DFT-HSE06 run on N vacancy near the Si3N4/Al0.25Ga0.75N interface, polar faces of Al0.25Ga0.75N, amorphous Si3N4 on Al0.25Ga0.75N(0001) (metal polarity), interface 1, 5.0 Å into the Si3N4, Si coordination 3 (remark: one site in one model; a metastable level; includes a wider rearrangement of the stack; the carrier is trapped on other atoms nearby; its rebonding leaves an atom further out short of a bond; this method missed its lab check) finished: (+3/+2) charge transition level above the VBM of Al0.25Ga0.75N = 1.38 eV, depth of the (+3/+2) level below the Al0.25Ga0.75N conduction band minimum = 2.34 eV, (+3/+2) charge transition level above the VBM of amorphous Si3N4 = 0.84 eV, depth of the (+3/+2) defect level below the conduction band edge of amorphous Si3N4 = 3.60 eV